* BiO₆RuSc [P3̄1c]: r²SCAN zz component of the O electric-field-gradient tensor in its principal axis system 8.44 ×10²¹ V/m², asymmetry parameter of the electric field gradient at O 0.57, size of the O NMR quadrupolar coupling C_Q 5.22 MHz, max. NQR freq. (O) 1.48 MHz
* C18H20O4 [P-1]: r²SCAN+rVV10 ΔE_hull 207 meV/atom, cohesive energy E_c 4.88 eV atom⁻¹, density 1.43 g/cm³
* Br₃FIn₄ [Pmn2₁]: r²SCAN+rVV10 mean Bader basin volume V_Bader of In 27.9 Å³, mean Bader basin volume V_Bader of Br 36.0 Å³, mean Bader basin volume V_Bader of F 14.4 Å³
* NpRb₂S₄ [I4/mmm]: r²SCAN+rVV10 B/G 2.49, longitudinal speed of sound 3.52 km/s, shear-wave speed c_s 1.80 km/s, average elastic wave velocity v_m 2.02 km/s, T_D 192 K, amorphous limit of the lattice thermal conductivity 0.40 W/m·K
* Y2Hf2O5Se2 [I4/mmm]: r²SCAN DOS effective mass m_d* of the conduction band 1.5 mₑ, N_c at 300 K 4.5e+19 per cm³, gap to the next-higher conduction band 0.01 eV, hole effective mass 0.73 mₑ, density of states effective mass of holes 2.2 mₑ, effective density of states in the valence band at 300 K 8.4e+19 per cm³
* AlBaPdPt [R3m]: r²SCAN C11 112 GPa, C12 49.7 GPa, C13 42.9 GPa, C33 92.0 GPa, C44 20.3 GPa, C14 0.9 GPa
* CuAgZn [C2/m]: r²SCAN Cu 3d partial density of states at the Fermi level per eV per Cu atom 0.080, Ag 4d partial density of states at the Fermi level per eV per Ag atom 0.041, Zn 3d partial density of states at the Fermi level per eV per Zn atom 0.006
* gallium(III) sulfide [Cm]: r²SCAN+rVV10 shifted to the HSE06 gap calculated E_onset − E_g 0.27 eV, direct-transition absorption onset at α = 10 × 10⁴ cm⁻¹ 4.52 eV, α_direct at λ = 589 nm 0.00 per μm, limiting efficiency of a 0.5-micrometre-thick solar cell based on the direct absorption spectrum 4.8 %